First-principles data

1. Sr6CdSn(BO3)6 [R-3]: HSE calculated minimum direct energy gap 5.70 eV, calculated E_g (with SOC) 5.58 eV, calculated lowest direct bandgap including spin-orbit interaction 5.70 eV